Within MS2, tetragonal Zn₂Au₄FeMn (space group P4/mmm) (remark: doubtful: it includes the strain energy of another functional's geometry) is found to have a formation energy referenced to the Fm-3m phases of MnAu₂Zn and FeAu₂Zn of -3.918 meV per atom. Within DFT (PBEsol), cubic Zn₄Au₈FeMn₃ (space group Pm-3m) is found to have a formation energy referenced to the Fm-3m phases of MnAu₂Zn and FeAu₂Zn of -2.748 meV per atom.